Task: estimate the r2SCAN+rVV10 result for Ge(OH)Cl (space group C2/m).
Answer: formation enthalpy -1.0 eV/atom

Task: estimate the HSE06 result for Ca1 Lu2 O4 (space group Cmcm, orthorhombic).
Answer: theoretical minimum direct band gap 4.97 eV

Q: What does r2SCAN give for C2 Rh1 Ti3 (space group P6_3/mmc, hexagonal)?
A: The r2SCAN resistivity of a square wire of width 8 nm at 300 K, including any spin-orbit correction is 26.1 μΩ-cm, the Drude scattering time τ at 300 K is 19.3 fs, the ρph(77 K) from Ziman's formula (r2SCAN, with any SOC correction) is 2.43 μΩ-cm, the plasma energy ħω_p (r2SCAN) is 3.82 eV, the temperature coefficient of the phonon-limited resistivity at 300 K (r2SCAN, with any spin-orbit correction) is 0.398 % per K and the resistivity anisotropy ρ_max/ρ_min (r2SCAN, with any spin-orbit correction) is 2.20.

Task: estimate the r2SCAN result for Sc5P4S (space group I4/m).
Answer: average volume per atom 19 Å³/atom

Task: estimate the r2SCAN result for Cu6 Fe2 S12 Sn3 Zn1 (1 0 5) (space group I-4, tetragonal) (remark: may be polar).
Answer: specific surface energy 0.5 J/m^2

Task: estimate the HSE06 result for Ag2 O3 Si1 (space group P2_12_12_1, orthorhombic).
Answer: theoretical energy gap 2.0 eV

Q: What does r2SCAN give for In1 Ir2 Sr2 (space group C2/c, monoclinic)?
A: The net spin moment is 0.0 Bohr magnetons per atom.

Task: estimate the r2SCAN+rVV10 result for Sb4 Ta5 (space group I4/m, tetragonal).
Answer: width of the photon-energy range with indefinite permittivity 0.00 eV, C* value in CIELAB colour space 4, CIELAB L* 75, a* (redness/greenness) 1, CIELAB yellow-blue coordinate b* 4 and smallest principal value of ħω_p 2.77 eV

Task: estimate the vdW-DF-cx result for Y3C2 (space group P-3m1).
Answer: mass per unit volume 4.76 g/cm³, E_hull (compound itself excluded from the hull) 12 meV/atom and total density of states (TDOS) at EF 0.45 per eV per atom

Task: estimate the r2SCAN+rVV10 result for F5 Hg2 Si1 (space group Cm, monoclinic).
Answer: average volume per atom 17 Å³/atom

Task: estimate the r2SCAN result for O4 Sn1 Zr1 (1 1 0) (space group P2/c, monoclinic).
Answer: specific surface energy 1.4 J/m^2

Task: estimate the r2SCANh result for Hf1 O1 S1 (space group P2_13, cubic).
Answer: static relative permittivity 15

Q: What does r2SCAN+rVV10 give for ZrCo3Si2 (space group C2/m)?
A: The second-highest principal plasma energy divided by the highest is 0.88, the planar-surface αs is 45 %, the daylight transmittance at a film thickness of 10 nm is 22 %, the plasmonic quality factor −ε1/ε2 at 633 nm is 0.00, the R(633 nm) is 55 % and the reflectance difference between polarizations at 633 nm is 2 points.

Task: estimate the r2SCAN result for Ru1 Tm1 Zn1 (space group Pnma, orthorhombic) (remark: 4f moments left out).
Answer: net spin moment 0.0 Bohr magnetons per atom

Q: What does G₀W₀@r2SCAN give for Nb1 Pd1 Ti2 (space group P4/mmm, tetragonal)?
A: The τe at 2 eV (G₀W₀) is 3.8 fs, the inelastic mean free path of electrons at 2 eV from one-shot GW is 1.0 nm, the inelastic mean free path of electrons at 5 eV from one-shot GW is 0.5 nm, the quasihole lifetime at 2 eV from one-shot GW is 3.1 fs and the hole IMFP at 2 eV (G0W0) is 1.0 nm.

Q: What does r2SCAN give for Co4 Fe5 Ge1 (2 0 -1) (space group C2/m, monoclinic)?
A: The specific surface energy is 2.5 J/m^2.

Task: estimate the r2SCAN+DMFT at 600 K with a fixed double counting result for Co2 Fe1 Mn1 (space group P4/mmm, tetragonal).
Answer: T_vis of a 10 nm metal film from DMFT 18 %, energy gap of the paramagnetic phase in the DMFT optical-response calculation 0.0 eV, DMFT optical conductivity integrated up to 0.5 eV, normalized to the band-structure value 47 %, optical absorption coefficient α at λ = 5000 nm (DMFT) 31.9 per μm, DMFT-calculated reflectivity R at λ = 5000 nm 85 % and solar absorptance αs of a planar surface (DMFT) 29.8 %

Task: estimate the r2SCAN result for Fe1 Ni4 S4 (space group P4mm, tetragonal).
Answer: average volume per atom 15 Å³/atom

Q: What does r2SCAN+rVV10 give for Cu1 In2 P1 S2 (space group I-4m2, tetragonal)?
A: The orientationally averaged coefficient of linear thermal expansion αL at 300 K from fully quasiharmonic r²SCAN calculations is 7.2 ×10⁻⁶ K⁻¹, the absolute ratio of negative- to positive-Grüneisen mode contributions to thermal expansion at 300 K, calculated with r²SCAN is 18 %, the largest principal value of the r²SCAN thermal expansion tensor at 300 K is 7.9 ×10⁻⁶ K⁻¹, the r²SCAN coefficient of thermal expansion along the direction of lowest expansion at 300 K is 4.8 ×10⁻⁶ K⁻¹ and the minimum axial CTE at 300 K (r2SCAN+vdW) is 4.8 ×10⁻⁶ K⁻¹.

Q: What does r2SCAN give for Au1 Ca4 (space group C2/m, monoclinic)?
A: The net spin moment is 0.0 Bohr magnetons per atom.

Q: What does r2SCAN+rVV10 give for La1 O1 Sn1 (space group P4/nmm, tetragonal)?
A: The bulk modulus B is 75 GPa.

Q: What does r2SCAN give for Au3 In5 La2 (1 3 2) (space group Cmc2_1, orthorhombic)?
A: The specific surface energy is 0.8 J/m^2.

Task: estimate the r2SCAN result for CaTi3O7 (space group Pnma).
Answer: mass per unit volume 3.37 g/cm³, E_hull (compound itself excluded from the hull) 92 meV/atom and cohesion energy 6.57 eV/atom

Q: What does r2SCAN+U give for α-VO(SO4) (space group P4/n)?
A: The bulk modulus B is 51 GPa.